Computed values

Compound, Symmetry, System, Functional, Remark, Result
ordered Hg0.25Cd0.75Te, P-4m2, "Te vacancy defect (Vac_Te), Wyckoff position 2g (0, 0.5, 0.13), chemical potential limit giving the lowest defect formation energy", r2SCAN+rVV10 with HSE06 band edges, -, formation energy at the VBM for charge state +2 0.59 eV; formation energy at the VBM for charge state 0 1.32 eV; formation energy at the VBM for charge state -1 2.69 eV; formation energy at the VBM for charge state -2 3.87 eV
ordered Hf0.25Ti0.75O2, P-1, Sm substituting for Hf (Sm_Hf), r2SCAN with HSE06 band edges, 4f levels left out, (0/−1) acceptor level above the valence band 0.99 eV; (0/−1) acceptor level below the conduction band 3.07 eV
AuInS, P2_1/c, "Cr substituting for In (Cr_In), in the growth limit that most favours this defect", r2SCAN with HSE06 band edges, further charges may be stable, formation energy at the VBM for charge state +1 1.93 eV; formation energy at the VBM for charge state 0 2.18 eV; formation energy at the VBM for charge state -1 3.13 eV; formation energy at the VBM for charge state -2 4.72 eV; formation energy at the VBM for charge state -3 6.67 eV
Ba3SrO4, Cmmm, "(130) surface, ending in half a plane of BaSr over O", DFT-r2SCAN, -, surface energy γ 0.73 J/m²
Rb2TeSe2, Cmc2_1, "(110)-oriented surface, Rb termination above Se and Te", r2SCAN+rVV10, -, surface energy γ 0.30 J/m²
Y2RuZn4, P4/nmm, "(110)-oriented surface, YZn2 termination above Zn and, on the other side, Zn termination above YRu", DFT-r2SCAN, -, average surface energy 1.40 J/m²; mean tensile surface stress τ (in-plane average) 2.1 N/m
Janus SnSeS, P3m1, interstitial Se, DFT-HSE06, further charges may be stable, (+4/+3) transition level above the valence band 0.19 eV; (+4/+3) transition level below the conduction band 1.44 eV; (+3/+2) triple donor level above the valence band 0.57 eV; (+3/+2) triple donor level below the conduction band 1.05 eV; (+2/0) transition level above the valence band 0.71 eV; (+2/0) transition level below the conduction band 0.92 eV
As2Se3 (arsenic triselenide), P-1, "As vacancy defect (Vac_As), Wyckoff position 2i (0.06, 0.13, 0.16), at the chemical potential limit that most favours the defect", r2SCAN+rVV10 with HSE06 band edges, "further charges may be stable; From another starting structure this defect rearranged the whole cell, so a lower form exists, its energies are upper limits, and its levels may be wrong", E_form (E_F at midgap) 0.80 eV
C (carbon), Fd-3m, N-H pair (N_C–H_i), DFT-HSE06, -, μ_spin(q = +1) 1 μB; μ_spin(q = 0) 0 μB
Sc3Mg2, P4/mmm, "(100)-oriented surface, ScMg4 termination above 5 Sc", DFT-r2SCAN, -, work function 3.39 eV
thortveitite-type scandium pyrogermanate, -, -, DFT-r2SCAN, -, energy above the convex hull 11 meV atom⁻¹; cohesive energy E_c 6.01 eV atom⁻¹; volumetric mass density 4.20 g/cm^3
MgCd2Cl6, C2/m, -, r2SCAN+rVV10, -, exfoliation energy normalised by in-plane area 11.6 meV/Å^2; E_exf per atom 48 meV atom⁻¹; single-layer ionization energy (IE) 8.32 eV; electron affinity (EA) of a single layer 3.42 eV